First-principles data

We ran r2SCAN+rVV10 on substitutional Mn on the Hf site (Mn_Hf) in 1T-hafnium diselenide in P-3m1, #164 (1 out of 9) and found that its lattice parameter along the a axis is 3.728 Å, its lattice constant c is 6.211 Å, its average distance from the impurity site to the 6 nearest atoms is 2.541 Å and its per-atom volume change ΔV/V_0 is -1.234 %. When Mn substituting for Hg in Cu2HgSiS4 in Pmn21 (1 in 4) is calculated with HSE06 hybrid DFT, the lattice parameter along the a axis is 7.608 Å, the b is 6.503 Å, the lattice constant c is 6.268 Å, the average distance from the impurity site to the 4 nearest atoms is 2.465 Å and the per-atom volume change ΔV/V_0 is -0.824 %. When Zn substituting for Ge (site 3 of 3) in Sr4SiGe3 in Pmm2 (1 in 12) is calculated with r2SCAN meta-GGA, the lattice parameter along the a axis is 4.174 Å, the b is 4.819 Å, the lattice constant c is 11.40 Å, the average distance from the impurity site to the 2 nearest atoms is 2.607 Å and the per-atom volume change ΔV/V_0 is 0.575 %. When HgEuGeSe4 in Ama2, #40 is calculated with DFT (PBEsol), the lattice parameter along the a axis is 10.58 Å, the b is 10.42 Å and the lattice constant c is 6.633 Å.